| compound | method | remark | result |
|---|---|---|---|
| gas-phase ligand exchange between IrCl3 and SiH2Cl2 to form IrHCl2 and SiHCl3 | CCSD(T)//ωB97X-D3(BJ) | not checked against measurements; strong spin-orbit coupling is left out; its basis overbinds saddles with such heavy atoms, so the barrier is probably too low | H(TS) − H(separated reactants) at 298 K for triplet step 2 of 2 -74.5 kJ mol⁻¹ |
| gas-phase ligand exchange between TiF4 and TiCl4 to form TiClF3 and TiCl3F | CCSD(T)//ωB97X-D3(BJ) | not checked against measurements; DFT didn't confirm the whole path; its basis overbinds saddles with such heavy atoms, so the barrier is probably too low | ΔH_TS (298 K, singlet, step 1 of 2, vs. separated reactants) -9.3 kJ mol⁻¹ |